amorphous InGaZnO4 (cooled at 3 K/ps), Zn atom (neighbours O at 1.90, 1.93 and 1.96 Å; H at 1.73 Å; nearest metal In at 3.04 Å; 1.73 Å from the defect) at interstitial H (charge -1; as H on metal; nearest metals Zn at 1.7 Å, In at 1.8 Å, In at 2.8 Å, Ga at 3.3 Å and Zn at 3.5 Å); LAK ΔSCF on r2SCAN geometries (remark: not checked against measurements; a learned potential made the glass; usually not the lowest form at this charge; without the cell's charged background, about 0.2 eV higher per unit of positive charge); core-level Zn 2p binding-energy shift (relative to its element's mean in the defect-free film) -0.15 eV
gaseous WS3, name: tungsten trisulfide; binary-encounter-Bethe (BEB) theory on Hartree-Fock orbitals with an ωB97M-V threshold (remark: not checked against measurements; Hartree-Fock's electronic state may differ from DFT's); total electron-impact ionization cross section at 10 eV 0.245 Å²; total electron-impact ionization cross section at 12 eV 1.27 Å²; total electron-impact ionization cross section at 15 eV 3.90 Å²; total electron-impact ionization cross section at 20 eV 7.89 Å²; total electron-impact ionization cross section at 30 eV 12.4 Å²; total electron-impact ionization cross section at 50 eV 15.4 Å²
Si(110):H with one Si–H bond per top-layer atom, reaction Si-H* + PCl3 → Si-Cl* + PHCl2, at a gas pressure of 10 Pa, in a 1.25 nm² simulation cell; transition-state theory on HSE06-D3(BJ)//r2SCAN+rVV10 (remark: r2SCAN+rVV10 missed its lab check on sticking probabilities); log10 of the net rate per site in s⁻¹, ignoring competing reactions (150 °C) -17.8; log10 of the net rate per site in s⁻¹, ignoring competing reactions (250 °C) -14.4; log10 of the net rate per site in s⁻¹, ignoring competing reactions (350 °C) -12.0; log10 of the net rate per site in s⁻¹, ignoring competing reactions (450 °C) -10.2
Si<sub>32</sub>P<sub>4</sub>O<sub>74</sub> supercell representing PSG with Si/P = 8, one NH3 molecule, at one supercell's bottleneck, ringed by 8 Si and 8 O atoms and centred 1.89 Å from the nearest atom of the empty host, with a closest H–O contact of 1.95 Å; r2SCAN+rVV10 (remark: the glass is a bond-switching model; a lower path may be missing); length of the hop over the barrier 2.3 Å; largest net move of an atom of the glass in the hop over the barrier 1.1 Å; barrier of that single hop from its shallower side (at coarser settings) 0.40 eV; barrier of that single hop from its deeper side (at coarser settings) 1.30 eV
vapor-phase oxidative addition (OA) step Ni(CO)<sub>3</sub> + CH<sub>3</sub>OH → NiH(CH<sub>3</sub>O)(CO)<sub>3</sub>; transition-state theory with Eckart tunneling on CCSD(T)//ωB97X-D3(BJ) (remark: the same calculation in ωB97M-V missed its lab check on rates; a large T1 diagnostic; a far lower saddle may exist; may be far slower at low pressure; its basis overbinds saddles with such heavy atoms, so the barrier is probably too low); log10 of the rate constant in cm³ molecule⁻¹ s⁻¹ (100 °C, high-pressure limit) -34.3; log10 of the rate constant in cm³ molecule⁻¹ s⁻¹ (200 °C, high-pressure limit) -29.9; log10 of the rate constant in cm³ molecule⁻¹ s⁻¹ (300 °C, high-pressure limit) -27.0; log10 of the rate constant in cm³ molecule⁻¹ s⁻¹ (400 °C, high-pressure limit) -24.9
Pd in place of one Al atom 2.5 Å below the Al/Sc-terminated Al3Sc(111) surface; r2SCAN+rVV10 on rescaled rev-vdW-DF2 geometries (remark: the same calculation in rev-vdW-DF2 missed its lab check on pure metals); substitution energy (Pd taken from solid Pd, Al returned to solid Al) -0.69 eV; segregation energy (from the like site 4.9 Å deep, negative if this site is favored) 0.19 eV
alpha-aluminium oxide [R-3c], Mg<sub>Al</sub>-Vac<sub>Al</sub> associate, charge -1, spin 1/2, about C1 symmetry, nucleus: Al with 6 O at 1.85 to 1.96 Å, 3.98 Å from the atom with the most spin; HSE06 hybrid DFT (remark: the ground state is unsure); quadrupole coupling eQVzz/h of ²⁷Al 2.74 MHz; field-gradient asymmetry η 0.63; net spin on the atom (in its Voronoi cell) 0.006 electrons; net s spin on the atom (in its PAW sphere) 0.001 electrons; net p spin on the atom (in its PAW sphere) 0.003 electrons; net d spin on the atom (in its PAW sphere) 0.002 electrons
wurtzite ZnO [P63mc], interstitial N, charge +2, spin 1/2, about Cs symmetry, nucleus: O with 1 N at 1.33 Å and 3 Zn at 2.15 to 2.20 Å, 1.33 Å from the atom with the most spin; HSE06 hybrid DFT (remark: this charge is never the stable one); net p spin on the atom (in its PAW sphere) 0.124 electrons